Calculated properties

We ran DFT-PBEsol on ω-Ti(0001) surface (d_slab = 6.5 Å) and found that its specific surface energy is 2.1 J/m2. When Ti (phase not stated) is measured, the mean surface energy is 1.69 J/m² (solid-vapor, at the melting point). When the (10-10) surface of FePd [P63/mmc] (6.9 Å film) is calculated with PET-OMat-S (machine-learned potential), the specific surface energy is 1.5 J/m2.